DFT results

Task: estimate the PBEsol result for rock-salt SnP (Fm-3m).
Answer: shear elastic modulus 47 GPa and Young's modulus of elasticity 119 GPa

Task: estimate the PBEsol result for K4AgAu (I422).
Answer: ΔH$_{f}$ 0.02 eV per atom

Task: estimate the r²SCAN+rVV10 result for BiSrO$_{2}$I (Pnma).
Answer: shear elastic modulus 26 GPa and Young's modulus of elasticity 66 GPa

Q: What does phonons alone in r²SCAN, at 300 K give for In4AsSe (P-3m1) (spin-orbit: if heavy)?
A: The phonon contribution to the electrical resistivity at 300 K at the r2SCAN level, with any spin-orbit coupling (SOC) correction included is 26.66 uOhm cm and the electronic mean free path ℓ at T = 300 K from r²SCAN, with any spin–orbit coupling correction included is 8.7 nm.

Q: What does PBE0 give for Ra$_{6}$LuAcB$_{6}$O$_{18}$ (R$\bar{3}$)?
A: The net magnetization is 0.00 μB/atom.

Q: What does r²SCAN+rVV10 give for the Tl$_{2}$S(0001) surface (P6$_{3}$/mmc)?
A: The ionization potential (IP) is 4.51 eV.

Task: estimate the strained cells' stresses (r²SCAN) result for ZnCdSb$_{2}$ (P2$_{1}$/c) (temperature: 600, bands: hse06, carriers: holes, doping: 19).
Answer: longitudinal modulus used as AMSET input 87 GPa

Q: What does r²SCAN give for the NbBa$_{2}$TlO$_{6}$(20$\bar{2}$5) surface (R$\bar{3}$) (remark: may be polar)?
A: The E$_{surf}$ is 1.06 J/m^2.

Task: estimate the r²SCAN+rVV10 result for NaSbTeO$_{6}$ (P321).
Answer: ΔH$_{f}$ -1.50 eV per atom

Q: What does r²SCAN give for a (116) slab of HoPt₇Ge₂ (No. 139)?
A: The WF is 4.97 eV.

Q: What does r²SCAN give for TaCoN$_{2}$ (R$\bar{3}$m) (remark: the magnetic order is undecided)?
A: The largest atomic magnetic moment is 1.97 μ_B and the magnetisation μ$_{0M}$ is 0.00 T.

Task: estimate the r²SCAN+rVV10 result for SrSnSe2 (R-3m).
Answer: net magnetization 0.00 μB/atom

Task: estimate the Meep, on r²SCAN result for HfZrN2 (R-3m).
Answer: wire-grid polarizer extinction ratio at 193 nm 36.1 dB and WGP transmission T (λ = 193 nm) 24 %

Task: estimate the Meep, on r²SCAN+rVV10 with the gap of G0W0@r²SCAN result for Ba$_{2}$OSe (Pmmn) (gap: G0W0, wavelength: 193, period: 100, width: 30, height: 150).
Answer: wire-grid polarizer extinction ratio at 193 nm 33.1 dB and WGP transmission T (λ = 193 nm) 25 %

Task: estimate the r²SCAN result for BaSbO3 (R-3).
Answer: volume 15.3 Å3/atom

Q: What does HSE06 give for V$_{2}$BaO$_{6}$ (Pbam)?
A: The calculated electronic band gap is 3.24 eV.